Computed values

compound	theory	Ni–N bond distance in the adsorbate [Å]	longest C-N bond length in the adsorbate [Å]
adsorbed Ni(CH3N(CH3)CH2C(CH3)O) fragment on the mixed Ni–Si-terminated (111) facet of NiSi	rev-vdW-DF2	2.05	1.50